formula; symmetry; theory; compression modulus [GPa]
MgNi2Te3; P6322; PBEsol; 82
ordered Ti3Te0.5Se0.5; Pm-3; optB88-vdW; 113
Mg3Ru2PtSn3; P-62m; SevenNet-0 (machine-learned potential); 100
SrMg5Sn2O; Cm; PBEsol; 47
ordered Zr2.5Ti0.5TaN; I4/mmm; SevenNet-l3i5 (machine-learned potential); 134
MgCd2Y3Au2Ag; Amm2; MACE-MPA-0 (machine-learned potential); 68
ordered Al2SiSe0.5S0.5; I-4; HSE06; 68
Ru5Ir; P-62m; PBEsol; 356
MoW5Al8; Cmmm; PET-MAD-S 1.6 (machine-learned potential); 162
Y3Pd2Al; P4/mmm; SevenNet-l3i5 (machine-learned potential); 81
TiSi; C2/c; SevenNet-0 (machine-learned potential); 138
Y10CdAg; I4/mmm; PBEsol; 46
ordered BaAg2SnSe0.5S2.5Te; P1; SevenNet-l3i5+D3(BJ) (machine-learned potential); 29
RhCoNiAl3; P3m1; MACE-MPA-0 (machine-learned potential); 182
MoW4Al; C2/m; r2SCAN; 261
PbGe3O8; P2; r2SCAN; 222
NbRu3Ni2Al4; Amm2; SevenNet-0 (machine-learned potential); 198
CdZnS2; I-42d; r2SCAN; 70
Hf2NiSi2; P4/mbm; r2SCAN; 169
Co2Ag2Cu; C2/m; PET-OMat-S (machine-learned potential); 117
Ga3AlN3P; R3m; PBEsol+D3(BJ); 162
MgAs2; Pna2_1; MACE-MPA-0 (machine-learned potential); 52
Nb5W2; I4/mmm; PET-OMat-S (machine-learned potential); 200
Sr4Zn; I4/mmm; PET-OMat-S (machine-learned potential); 14